Simulation summary

Compound & Symmetry & Method & Remark & Debye temperature derived from elastic moduli [K] \\
\hline
BaLaAlO₄ & I4mm & GGA-PBEsol & - & 463.8 \\
SnGeSiN4 & Pm & PET-OMat-S (machine-learned potential) & - & 456.2 \\
Na₄HgAs₂ & R3̄m & WC & - & 189.6 \\
Ga2B3N4As & Imm2 & MACE-MPA-0 (machine-learned potential) & doubtful: it relaxed to a cell whose proportions differ from the given one's by over 8% & 708.8 \\
NaAgBr₂ & P4/mmm & BLYP & - & 161.5 \\
Al₃P₂Sb & P3m1 & GGA-PBEsol & - & 393.1 \\
In₂GaSb₃ & Imm2 & GGA-PBEsol & - & 211.5 \\
ZrSi₅C₆ & P31m & GGA-PBE & - & 852.1 \\